Simulation summary

When BaRu2Sb2 in I4/mmm is calculated with r2SCAN+rVV10, the elastic constant (C11) is 160 GPa, the elastic constant (C12) is 63.0 GPa, the elastic constant (C13) is 53.3 GPa, the elastic constant (C33) is 54.4 GPa, the elastic constant (C44) is 44.2 GPa and the elastic constant (C66) is 66.5 GPa.